Computed values

At the r2SCAN ΔSCF on r2SCAN+rVV10 geometries level, a surface Ru atom (bonded to O and 9 Ru, and to O of the adsorbate; 0.9 Å below the adsorbate-free surface's top heavy atom) beside intact adsorbed Hf(MeCp)2Me(OMe) on Ru(0001) surface with a 1/4 ML p(2×2) oxygen adlayer in hcp hollow sites (surface coverage 0.57 nm⁻²) (remark: its lab check passed, but had no case like this; at best metastable, as a reacted form is lower) shows a core-level Ru 3d5/2 binding energy (from the Fermi level, calibrated to one measured line) of 280.21 eV, a core-level Ru 3d5/2 binding-energy shift (relative to the substrate's own line) of 0.21 eV, an initial-state part of the Ru 3d5/2 shift (relative to the substrate's own line) of 0.28 eV and a final-state (screening) part of the Ru 3d5/2 shift (relative to the substrate's own line) of -0.07 eV.